rhombohedral Li2BiNbO6 in R3, No. 146 was studied in PET-MAD-S 1.6 (machine-learned potential), where its isotropic shear modulus μ (Hill approximation) equals 82.44 GPa, its modulus of elasticity (Hill average) equals 202.1 GPa, its elastic constant C11 equals 218.4 GPa, its elastic constant C12 equals 56.69 GPa, its elastic constant C13 equals 80.71 GPa and its elastic constant C33 equals 235.4 GPa. Pb2HfSnO6 in P4mm (+0.5% biaxial strain in the (001) plane) was studied in PBEsol, where its atomic volume equals 14 Å3/atom. Within PBEsol, triclinic SiO2 in P1, No. 1 (-1% biaxial strain in the (001) plane) is found to have an effective mass of electrons of 0.58 mₑ. As measured, SiO2 (amorphous) has an electron mass of 0.5 m_e (film, tunnelling effective mass, thermally grown thin oxide, Fowler-Nordheim tunnelling). tetragonal GaAlBi2 in P-4m2, No. 115 was studied in PBEsol, where its mass density equals 6.699 g/cm^3, its average distance from each atom to its closest neighbor equals 2.745 angstrom, its cell parameter a equals 4.504 angstrom, its lattice constant c equals 6.289 angstrom and its average nearest-neighbor distance at the 4-coordinate Bi site equals 2.746 angstrom. Within GFN1-xTB (tight binding), fcc Cu is found to have an isotropic shear modulus μ (Hill approximation) of 18.45 GPa, a modulus of elasticity (Hill average) of 51.00 GPa, an elastic constant C11 of 86.77 GPa, an elastic constant C12 of 64.66 GPa, an elastic constant C44 of 26.01 GPa and a Hill-averaged Poisson ratio of 0.382. Experimentally, it has a shear modulus of 44 GPa (approximate), a Young's modulus of 120 GPa (hard drawn), a C11 of 168.4 GPa (fcc), a C12 of 121.4 GPa (cubic, single crystal, 298 K), a C44 of 75.8 GPa (fcc) and a Poisson's ratio of 0.34 (fcc, 293 K). Within PBE+D3, trigonal Pb3Si in P3m1, No. 156 is found to have an average DOS within approximately ±0.2 eV of the Fermi level of 0.341 states/eV per atom, an isotropic shear modulus μ (Hill approximation) of 10.29 GPa, a modulus of elasticity (Hill average) of 27.49 GPa, an elastic constant C11 of 40.68 GPa, an elastic constant C12 of 20.18 GPa and an elastic constant C13 of 19.35 GPa. Within LDA, tetragonal MgCdZn2O4 in P4mm, No. 99 is found to have a mass density of 6.653 g/cm^3 and an average distance from each atom to its closest neighbor of 2.063 angstrom. Within RPBE, Al2PSb in F-43m (remark: doubtful: it includes the strain energy of another functional's geometry) is found to have an energy difference ΔE with respect to the P-4m2 ordered configuration of 13.93 meV atom⁻¹. Mg4Ni3 in C2/m (-4.5% biaxial strain in the (001) plane) was studied in MACE-MPA-0 (machine-learned potential), where its atomic volume equals 16 Å3/atom. Within PBEsol, Ge3N4 in I-43d (remark: doubtful) is found to have a directionally averaged hole effective mass (harmonic mean) of 1.492 mₑ. Within PBEsol, Ge3Si3N8 in P-6 (+1% biaxial strain in the (0001) plane) is found to have an energy relative to the unstrained structure of 3.153 meV atom⁻¹ and a mean biaxial stress (tension positive) of 4.513 GPa. monoclinic In2Ga2SiO8 in C2/m, No. 12 was studied in PBE (remark: doubtful: it includes the strain energy of another functional's geometry), where its heat of formation equals -1.8 eV atom⁻¹. orthorhombic CdZnF4 in Cmmm, No. 65 (at 12 GPa) was studied in PBEsol+D3, where its lowest ω_opt(Γ) (< 0 if imaginary) equals -118.5 1/cm. Within r²SCAN, monoclinic Sn2ZrGeS4Se4 in C2, No. 5 (on the lattice of Sn2TiGeS4Se4) is found to have an average distance from each atom to its closest neighbor of 2.374 angstrom and an average nearest-neighbor distance at the 4-coordinate Zr site of 2.481 angstrom. Within PBE, orthorhombic CsGeI2Br in Pmmm, No. 47 (+1% uniaxial strain along [100]) (remark: doubtful) is found to have an effective mass of electrons of 0.21 mₑ. tetragonal CuSe in P42/mmc, No. 131 was studied in PBE+D4, where its lowest ω_opt(Γ) (< 0 if imaginary) equals 94.54 1/cm. Within PBE, rhombohedral FeMn2SnO6 in R3, No. 146 (remark: not the ground state) is found to have an atomic volume of 11 Å3/atom. Within PBE, monoclinic LuAg2FeO4 in C2/m, No. 12 is found to have a magnetic moment per atom of 0.6 Bohr magnetons per atom. orthorhombic MgMnSc2 in Pmm2, No. 25 (at 8 GPa) was studied in rSCAN, where its average DOS within approximately ±0.2 eV of the Fermi level equals 0.793 states/eV per atom, its near-EF spin polarization equals -17.35 % and its maximum atom-resolved spin moment equals 3.292 Bohr magnetons. Within PBEsol, rhombohedral BiSbO3 in R-3, No. 148 is found to have an atomic volume of 15 Å3/atom. Within MACE-MPA-0 (machine-learned potential), tetragonal HfNb2SnO8 in P-4m2, No. 115 (remark: without LO-TO splitting) is found to have an ω_max(Γ) of 637 1/cm. MgCdO2 in R-3m (on the lattice of MgZnO2) was studied in r²SCAN, where its average distance from each atom to its closest neighbor equals 2.071 angstrom and its average nearest-neighbor distance at the 6-coordinate Cd site equals 2.230 angstrom. Within rev-vdW-DF2, a two-dimensional structure of SnZnSeTe (remark: doubtful) is found to have a work function Φ of 5.0 eV. tetragonal CsNdO2 in I41/amd, No. 141 was studied in r²SCAN, where its magnetic moment per atom equals 0.8 Bohr magnetons per atom. monoclinic SbPO5 in C2/c, No. 15 (+1.2% shear strain between [010] and [100]) was studied in LDA, where its average distance from each atom to its closest neighbor equals 1.644 angstrom, its minimum distance from Sb to its nearest neighbors equals 1.916 angstrom and its longest Sb bond length in the first coordination shell equals 2.003 angstrom. hexagonal WS2 in P63/mmc, No. 194 (-0.8% biaxial strain in the (0001) plane) was studied in PBE+D3(BJ), where its lowest ω_opt(Γ) (< 0 if imaginary) equals 30.63 1/cm and its ⟨ε∞⟩ equals 11.55. Experimentally, unstrained WS2 (3R, R3m) has an electronic permittivity of 6.8 (along c, from reflectance at 0.83 um, at liquid-nitrogen temperature). Si5C3Ge2 in I-4m2 (+1.5% biaxial strain in the (001) plane) was studied in LDA, where its average DOS within approximately ±0.2 eV of the Fermi level equals 0.156 states/eV per atom. Within MACE-MPA-0 (machine-learned potential), rhombohedral CdSnO3 in R32, No. 155 (+3% biaxial strain in the (0001) plane) is found to have an energy relative to the unstrained structure of 20.01 meV atom⁻¹ and a mean biaxial stress (tension positive) of 7.879 GPa. bismutocolumbite (BiNbO4) was studied in PBE, where its incompressibility equals 73 GPa. orthorhombic CoNiSi2 in Pmn21, No. 31 (+2.25% shear strain between [001] and [010]) was studied in SevenNet-l3i5 (machine-learned potential) (remark: doubtful: it relaxed to a cell whose proportions differ from the given one's by over 8%), where its energy relative to the unstrained structure equals 1.172 meV atom⁻¹ and its shear component of the stress tensor equals 1.440 GPa. trigonal Mn2CuSSe2 in P3m1, No. 156 was studied in PBEsol, where its magnetic moment per atom equals 1.4 Bohr magnetons per atom. Within PET-MAD-S 1.6 (machine-learned potential), tetragonal NaLiBr2 in P4/mmm, No. 123 is found to have an elastic constant C44 of 12.91 GPa, a Hill-averaged Poisson ratio of 0.247, a longitudinal sound speed in the polycrystalline material of 3.641 km/s, a S-wave velocity of the polycrystalline material of 2.110 km/s and a Debye temperature ΘD from the average sound velocity of 242.7 K.